Simulation summary

Within GLLB-SC, YSc2In2N5 (Immm) is found to have a hole effective mass (harmonic mean over directions) of 0.538 m0.
Within rSCAN, TiGe (F-43m) is found to have a mean atomic volume of 24.7 Å³ per atom.
Ag5Cl4Br (I4/mmm) was studied in GFN1-xTB (tight binding), where its single-crystal elastic constant C13 equals 40.63 GPa, its single-crystal elastic constant C33 equals 97.31 GPa and its single-crystal elastic constant C44 equals 1.20 GPa.
Hf3TiO8 (Amm2) was studied in rSCAN, where its computed VBM–CBM gap equals 3.14 eV.
Ti2CuAl (Cmmm) was studied in EAM (force field), where its mean atomic volume equals 16.0 Å³ per atom.
WRu2 (P-3m1) was studied in PET-OMat-S (machine-learned potential), where its ΔEf equals 0.23 eV per atom.
B2 AgMg was studied in MACE-MPA-0 (machine-learned potential), where its bulk modulus equals 58 GPa. When it is measured, the bulk modulus is 65.5 GPa (beta', single crystal, 300 K, from single-crystal elastic constants).
Ti4PtNi3Si4 (Pm) was studied in MACE-MPA-0 (machine-learned potential), where its lowest Γ-point phonon frequency excluding acoustic modes (imaginary reported as negative) equals 107.2 cm⁻¹.
cubic Ag2O (Pn-3m) was studied in HSEsol, where its computed Eg (direct) equals 1.155 eV. As measured, it has a band gap of 1.2 eV (300 K).
CuAl2CGe (P3m1) was studied in WC, where its density of states within about 0.2 eV of the Fermi energy equals 0.246 states/eV per atom.
Within LDA, ScCuCr2S4 (P4/mmm) (at 5 GPa) is found to have a magnetization M of 0.00 Bohr magnetons per atom.
gray As (R-3m) was studied in PBE+D3(BJ), where its lattice parameter along the a axis equals 3.790 Å, its cell parameter along the c axis equals 10.08 Å, its density equals 5.953 g/cm3, its average nearest-neighbor distance equals 2.538 Å, its shortest As nearest-neighbour distance equals 2.538 Å and its maximum distance from As to its first-shell neighbors equals 2.538 Å. Experimentally, As (R-3m) has a = 3.76, c = 10.555 Å (arsenic structure, 299 K, X-ray diffraction) and a density of 5.73 g/cm³ (grey, 293 K).
ZrNbN2 (P4/mmm) (+1% biaxial strain in the (001) plane, other dimensions held) was studied in GGA-PBE, where its density of states within about 0.2 eV of the Fermi energy equals 0.471 states/eV per atom, its strain energy equals 4.514 meV per atom and its mean in-plane stress σ∥ (positive = tensile) equals 6.425 GPa.
YScN2 (P4/mmm) was studied in GGA-PBEsol, where its lowest Γ-point phonon frequency excluding acoustic modes (imaginary reported as negative) equals -157.2 cm⁻¹.
Within GGA-PBEsol, Li2SrNb2O7 (I4/mmm) ((001) plane strained biaxially by +1.5%) (remark: doubtful: the differences between the cells may be largely numerical noise or rounding) is found to have a hole effective mass (harmonic mean over directions) of 1.642 m0.
Within Stillinger-Weber (force field), Cd3ZnTe4 (P-43m) is found to have a Hill shear modulus of 20.49 GPa, a Young's modulus (Voigt–Reuss–Hill average) of 53.45 GPa, a single-crystal elastic constant C11 of 66.87 GPa, a single-crystal elastic constant C12 of 34.77 GPa, a single-crystal elastic constant C44 of 24.13 GPa and a Voigt-Reuss-Hill Poisson ratio ν_VRH of 0.304.
GaAl2As3 (P3m1) (on the lattice of GaAl2P3) was studied in PET-MAD-S 1.6 (machine-learned potential), where its Hill shear modulus equals 41.07 GPa, its Young's modulus (Voigt–Reuss–Hill average) equals 109.7 GPa, its single-crystal elastic constant C11 equals 176.7 GPa, its single-crystal elastic constant C12 equals 83.17 GPa, its single-crystal elastic constant C13 equals 72.30 GPa and its single-crystal elastic constant C33 equals 187.8 GPa.
Within MACE-MPA-0 (machine-learned potential), Cu2PtNi (R3m) is found to have a bulk modulus of 177 GPa.
AgHZnP2O7 (P-1) was studied in PBE+D3 (remark: doubtful: it includes the strain energy of another functional's geometry), where its ΔEf equals -1.73 eV per atom.
PtBi2 (P31m) was studied in GGA-PBE, where its density of states within about 0.2 eV of the Fermi energy equals 0.390 states/eV per atom.
Within GGA-PBEsol, Ga5PAs4 (R3m) is found to have a hole effective mass (harmonic mean over directions) of 0.099 m0.
Ag2Mg2CO (R3m) ((0001) plane strained biaxially by +1.6%) was studied in SevenNet-l3i5 (machine-learned potential), where its strain energy equals 3.011 meV per atom and its mean in-plane stress σ∥ (positive = tensile) equals 1.815 GPa.
Ga2PSb (P-4m2) ((001) plane strained biaxially by +1.5%) was studied in GGA-PBEsol, where its lowest Γ-point phonon frequency excluding acoustic modes (imaginary reported as negative) equals 65.18 cm⁻¹.
orthorhombic NiGe (+1.5% biaxial (001) strain at constant perpendicular cell length) was studied in GGA-PBE, where its density of states within about 0.2 eV of the Fermi energy equals 0.308 states/eV per atom, its strain energy equals 5.742 meV per atom and its mean in-plane stress σ∥ (positive = tensile) equals 4.584 GPa.